First-principles data

Within DD-r2SCANH, nickel-site germanium in CdI2-type NiO2 (1 in every 9 substituted) is found to have a calculated width of the largest electronic gap close to EF of 1.967 eV and a calculated electronic gap between occupied and empty levels of 1.967 eV.
Indium-site tin (site 2 of 4) in In4N3P in P3m1, #156 (1 in every 16 substituted) was studied in HSE06, where its density of states within about 0.4 eV of the Fermi energy equals 0.055 states/eV per atom.
Within PBEsol, NbTi2Si2 in P4/mbm, #127 is found to have a density of states within about 0.4 eV of the Fermi energy of 0.503 states/eV per atom.
Palladium-site cadmium (next to 2 Pd and 8 Ti) in Pd5Ti3 in P4/mmm, #123 (1 in every 20 substituted) was studied in PBEsol, where its density of states within about 0.4 eV of the Fermi energy equals 0.758 states/eV per atom.
Within PET-OMat-S (machine-learned potential), magnesium-site indium in Ga2MgSe2Te2 in C2, #5 (1 in every 5 substituted) is found to have an energy of substitution of 1.4 eV.
The (001) surface plane of Ni3Si4 in C2/m, #12 (t_film = 9.0 Å) was studied in r2SCAN+rVV10, where its density of states within about 0.2 eV of the Fermi energy equals 0.249 states/eV per atom.
TiP2S6 in R3, #146 was studied in HSE06+D3, where its calculated Eg equals 2.3 eV.
Within PBEsol, Pb2SnSeTe2 in P1 is found to have a lattice parameter along the a axis of 4.441 Å, a lattice parameter b of 7.678 Å and a cell length c of 11.75 Å.
Within B1WC, ordered In0.4Al0.4Ga0.2As0.8Sb0.2 in Imm2, #44 is found to have a calculated Eg of 1.2 eV.
The (100) surface plane of AgMgSr in Pnma, #62 (t_film = 7.7 Å) was studied in LDA (remark: doubtful: it includes the strain energy of another functional's geometry), where its surface energy γ equals 0.7 J m-2.
A neutral vacant strontium site (11-fold site) in Sn4Sr3Sb in I4/mcm, #140 (32-atom simulation cell, with respect to the elemental phases) was studied in optB88-vdW (remark: doubtful: it includes the strain energy of another functional's geometry), where its defect formation energy equals 3.1 eV.
The (100) surface of La3Fe2N3P2 in I4/mmm (5.6 Å film) was studied in HSE06, where its density of states within about 0.2 eV of the Fermi energy equals 0.167 states/eV per atom, its spin polarisation near the Fermi level equals 39.22 % and its highest spin moment of any atom equals 2.708 Bohr magnetons.
A sheet of VOBr2 in Immm (1 layer) was studied in LDA, where its magnetization M equals 0.2 Bohr magnetons per atom.
Sb substituting for Se (next to 4 Hg) in Mg3Hg2Se5 in I-4m2 (1 in 25) was studied in HSE06 (remark: doubtful: a missing or small moment may come from starting with too little spin, or none), where its calculated width of the largest electronic gap close to EF equals 1.103 eV and its calculated electronic gap between occupied and empty levels equals 0.000 eV.
The (11-20) surface plane of Hf2S in P63/mmc, #194 (t_film = 5.0 Å) was studied in BEEF-vdW, where its density of states within about 0.2 eV of the Fermi energy equals 1.138 states/eV per atom.
The (11-20) surface plane of ordered GeS0.5Te0.5 in R3m, #160 (t_film = 8.0 Å) was studied in PBEsol, where its mean nearest-neighbour distance equals 2.536 Å, its film thickness t from the outermost nuclear positions equals 6.337 Å and its closest atom–atom distance equals 2.435 Å.
PdAl4Si in R-3m was studied in mTASK, where its density of states within about 0.2 eV of the Fermi energy equals 0.260 states/eV per atom.
RuMo3C2N2 in P-3m1, #164 was studied in r2SCAN, where its density of states within about 0.4 eV of the Fermi energy equals 0.541 states/eV per atom.
AgAuYMg in F-43m, #216 was studied in r2SCAN (remark: without LO-TO splitting), where its highest phonon wavenumber at q = 0 (without LO–TO splitting) equals 210 cm-1.
Within HSE06, a neutral Ar interstitial in Ba5InGa2 in I4/mcm (32-atom cell) is found to have a density of states within about 0.4 eV of the Fermi energy of 0.782 states/eV per atom.
Within HSE06, the (110) surface plane of Zr6C3O2 in C2/m, #12 (t_film = 4.7 Å) is found to have a calculated Eg of 0.0 eV.
Palladium-site copper (4-fold site) in Pd3La2MgAs4 in C222, #21 (1 in every 9 substituted) was studied in r2SCAN+rVV10+SOC, where its density of states within about 0.4 eV of the Fermi energy equals 0.280 states/eV per atom.
Within r2SCAN, the (110) surface plane of Al4NiPtRu2 in P4/mmm, #123 (t_film = 8.5 Å) is found to have an electron work function of 4.9 eV.
A neutral vacant phosphorus site (next to 3 B) in InB4P5 in Cm, #8 (30-atom simulation cell) was studied in HISS, where its density of states within about 0.4 eV of the Fermi energy equals 0.094 states/eV per atom.
Within HSE12, the (010) surface plane of Ba2GeNAs in P21/m, #11 (t_film = 10.4 Å) is found to have an E_vac − E_VBM of 3.1 eV.
The (110) surface plane of Ni3Fe2Mn5 in Cmmm, #65 (t_film = 6.9 Å) was studied in r2SCAN (remark: doubtful: this method may have relaxed the cell to another structure than the given one), where its electron work function equals 4.1 eV.
GeSiCSn in Pmm2, #25 was studied in r2SCAN+SOC (remark: doubtful: it includes the strain energy of another functional's geometry), where its ΔHf equals 0.5 eV/atom.
CuSn2S4 in I41/amd was studied in LDA, where its density of states within about 0.4 eV of the Fermi energy equals 0.363 states/eV per atom.
The (0001) surface plane of Al4NiRh2 in R-3m, #166 (t_film = 6.7 Å) was studied in r2SCAN, where its electron work function equals 4.3 eV.
Within r2SCAN+D3(BJ), a 2D form of ordered Hf0.5Zr0.5S1.75Se0.25 in Cm, #8 (layer number N = 1) is found to have a calculated Eg of 1.3 eV.
Within MS1, ordered PtS0.25Se0.75Te in Pm, #6 is found to have a density of states within about 0.4 eV of the Fermi energy of 0.302 states/eV per atom.
As substituting for O (site 3 of 3) in ZrSi2O6 in C2/c (1 in 24) was studied in HSE06, where its lattice parameter along the a axis equals 10.07 Å, its lattice parameter b equals 9.124 Å, its cell length c equals 5.522 Å, its ⟨d⟩ from the doped site to its 2 NNs equals 2.277 Å and its volume change per atom equals 3.161 %.